## OH-terminated amorphous SiO$_2$ (4.1 OH nm⁻²), reaction O-H* + Ru(EtCp)2 → O-Ru(EtCp)* + EtCpH (Ru(EtCp)2 = bis(ethylcyclopentadienyl)ruthenium) at a full inhibitor layer of butanoic acid (bound by nPrCOOH + OH* → C4H7O2* + H2O; 3.4 per nm²), less one molecule per cell,, 1.45 nm² supercell, gas pressure 10 Pa
transition-state theory on HSE06-D3(BJ)//r2SCAN+rVV10 results
remark: not checked against measurements; one patch of a glass that a learned potential made; the separated products may be too high; the slab has a lower form; with estimated vibrations
log10 k$_{des}$ (k$_{des}$ in s⁻¹) for the gaseous product at 250 °C: 12.9

## OH-terminated amorphous HfO$_2$ (6.7 OH nm⁻²), reaction O-H* + Hf(NEtMe)4 → O-Hf(NEtMe)3* + HNEtMe (Hf(NEtMe)4 = tetrakis(ethylmethylamido)hafnium) at a full inhibitor layer of (dimethylamino)trimethylsilane (bound by SiMe3(NMe2) + H* → SiC3H9* + C2H7N; 2.5 per nm²), 1.19 nm² supercell, gas pressure 10 Pa
transition-state theory on ωB97M-V//r2SCAN+rVV10 results
remark: not checked against measurements; a surface atom is drawn up, over an unknown barrier; one patch of a glass that a learned potential made; other bonds change too; with estimated vibrations
log10 k$_{des}$ (k$_{des}$ in s⁻¹) for the gaseous product at 250 °C: 9.3